First-principles data

Crystal, Method, Remark, Result
Si0.9Zn0.1O1.9 glass, r²SCAN with HSE06's shift, a learned potential made the glass, calculated optical band gap Eg from the Tauc plot 5.95 eV; n(633 nm) 1.488
Hf0.83Al0.17OxNy glass (N/(N+O) = 0.5), r2SCAN, a learned potential made the glass, zero-frequency dielectric constant 22.9
Si0.81La0.14Al0.05OxNy glass (N/(N+O) = 0.56), r2SCAN, a learned potential made the glass, zero-frequency dielectric constant 9.88
Al0.77Nb0.23O1.73 glass, r2SCAN, a learned potential made the glass, zero-frequency dielectric constant 11.3
Si0.5Y0.26Ba0.24OxNy glass (N/(N+O) = 0.14), r²SCAN with HSE06's shift, a learned potential made the glass, calculated optical band gap Eg from the Tauc plot 5.27 eV; n(633 nm) 1.775
Ga11Sb25Te64 glass, r²SCAN with HSE06's shift, "a learned potential made the glass; this method failed a lab check: Tauc gap, between like materials", calculated optical band gap Eg from the Tauc plot 0.740 eV
Si0.5Ba0.34Zr0.16O1.66 glass, r²SCAN+rVV10, a learned potential made the glass, gravimetric density 4.085 g/cm^3; E 56.0 GPa; average cation coordination number 5.60; average bond length 2.272 Å; formation energy -3.24 eV atom⁻¹
amorphous Ge30As25Se45, r2SCAN, a learned potential made the glass, zero-frequency dielectric constant 11.7
In0.77Hf0.23O1.615 glass, r2SCAN, a learned potential made the glass, zero-frequency dielectric constant 17.6
a-Ta13.9Al7.4Zr5.8Hf5.2O67.7, r2SCAN, a learned potential made the glass, zero-frequency dielectric constant 17.3
Al0.66Si0.17Ti0.17O1.67 glass, r2SCAN, a learned potential made the glass, zero-frequency dielectric constant 9.34
amorphous C85H15 at 2.717 g/cm³, r²SCAN+rVV10, a learned potential made the glass, E 494 GPa; mean coordination number 3.51; average bond length 1.495 Å; formation energy 0.483 eV atom⁻¹; pressure P 12 GPa
Hf0.41Ta0.37Ge0.22O2.185 glass, r²SCAN with HSE06's shift, a learned potential made the glass, calculated optical band gap Eg from the Tauc plot 4.96 eV; n(633 nm) 2.010
Al0.65Zr0.28Sc0.07O1.64 glass, r2SCAN, a learned potential made the glass, zero-frequency dielectric constant 13.4
Zr0.48Ta0.42Hf0.1O2.21 glass, r2SCAN, a learned potential made the glass, zero-frequency dielectric constant 23.4
Mg0.5Si0.5OxNy glass (N/(N+O) = 0.28), a learned potential, -, specific mass 2.792 g/cm^3; number density 83.73 atoms/nm³; average cation coordination number 4.399
Si0.58Ca0.16Ti0.15B0.11O1.785 glass, r²SCAN+rVV10, a learned potential made the glass, gravimetric density 2.507 g/cm^3; E 59.0 GPa; average cation coordination number 4.31; average bond length 1.808 Å; formation energy -3.03 eV atom⁻¹
Al0.7Si0.14Hf0.09La0.07O1.615 glass, r²SCAN+rVV10, a learned potential made the glass, gravimetric density 3.996 g/cm^3; E 128 GPa; average cation coordination number 4.77; average bond length 1.895 Å; formation energy -3.28 eV atom⁻¹
Sn0.79Zr0.21O2 glass, r²SCAN+rVV10, a learned potential made the glass, gravimetric density 6.411 g/cm^3; E 141 GPa; average cation coordination number 6.10; average bond length 2.088 Å; formation energy -2.15 eV atom⁻¹
amorphous Sn72Zn13Si10In5 oxide, r2SCAN, a learned potential made the glass, zero-frequency dielectric constant 13.1
Y0.4Zr0.31Ta0.29O1.945 glass, r²SCAN with HSE06's shift, a learned potential made the glass, calculated optical band gap Eg from the Tauc plot 5.00 eV; n(633 nm) 2.098
Si0.5Al0.29Zr0.21O1.855 glass, r²SCAN with HSE06's shift, a learned potential made the glass, calculated optical band gap Eg from the Tauc plot 5.75 eV; n(633 nm) 1.693
Hf0.59Si0.23Y0.18O1.91 glass, r²SCAN with HSE06's shift, a learned potential made the glass, calculated optical band gap Eg from the Tauc plot 5.74 eV; n(633 nm) 1.931
Ta0.46Hf0.36Zr0.18O2.23 glass, r²SCAN+rVV10, a learned potential made the glass, gravimetric density 8.025 g/cm^3; E 121 GPa; average cation coordination number 6.16; average bond length 2.056 Å; formation energy -3.37 eV atom⁻¹
Si0.41C0.21N0.38 glass (2.297 g/cc), r²SCAN with HSE06's shift, a learned potential made the glass; this method failed a lab check: refractive index, n(633 nm) 2.254
Al0.59La0.41O1.5 glass, r2SCAN, a learned potential made the glass, zero-frequency dielectric constant 13.8
amorphous Si67Zr17Al9Ca7 oxynitride with 28% N, r²SCAN+rVV10, a learned potential made the glass, gravimetric density 3.210 g/cm^3; E 119 GPa; average cation coordination number 4.49; average bond length 1.862 Å; formation energy -2.55 eV atom⁻¹
SiOxNy glass (N/(N+O) = 0.69), r²SCAN+rVV10, a learned potential made the glass, gravimetric density 2.831 g/cm^3; E 193 GPa; average cation coordination number 4.00; average bond length 1.714 Å; formation energy -1.56 eV atom⁻¹
Si0.76H0.24 glass (2.041 g/cc), r²SCAN+rVV10, a learned potential made the glass, E 81.6 GPa; mean coordination number 3.99; average bond length 2.351 Å; formation energy 0.213 eV atom⁻¹; pressure P 0.79 GPa
amorphous Fe55B22Ta12W11, r2SCAN, a learned potential made the glass, gravimetric density 10.76 g/cm^3; mean coordination number 12.0; average bond length 2.543 Å; formation energy 0.0540 eV atom⁻¹
amorphous Hf91La9 oxynitride with 38% N, r²SCAN with HSE06's shift, a learned potential made the glass, calculated optical band gap Eg from the Tauc plot 3.61 eV; n(633 nm) 2.386
Si0.71P0.17Ca0.12O1.965 glass, r2SCAN, a learned potential made the glass, zero-frequency dielectric constant 4.94